Simulation summary

MnNiAs2O6 (space group No. 160)
functional: PET-OMat-S (machine-learned potential)
remark: doubtful: the cell and its end members may not have kept one structure
ΔE_mix vs. R3m MnAsO3 and R3m NiAsO3: -51.88 meV/atom